Simulation summary

| Formula | Space group | Theory | Bulk modulus B [GPa] |
|---|---|---|---|
| monoclinic Sn$_{3}$Mg$_{3}$Se$_{2}$Te$_{4}$ | C2/m | PET-MAD-S 1.6 (machine-learned potential) | 38 |
| hexagonal AuScHg | P-62m | HISS | 104 |